First-principles data

| crystal | system | method | remark | Bader charge on Ge at the site of attack [e] | Bader charge q(Ge) of the leaving atom [e] | AIM charge on the attacking hydrogen atom from the reactant molecule [e] | net atomic charge of the transferred H from Bader analysis [e] |
|---|---|---|---|---|---|---|---|
| amorphous phase of GeSe | reaction Ge-Ge + H2 → Ge-H + H-Ge of one molecule with one Ge-Ge bond, at one 2.52 Å bond picked as typical, with the attacked Ge bonded to 4 Ge, and the leaving Ge to 2 Se and 2 Ge at angles of 85°, 114° and 120° to the bond, with the molecule beside it, before it reacts | r2SCAN+rVV10 | a learned potential made the glass | 0.08 | 0.54 | -0.02 | -0.02 |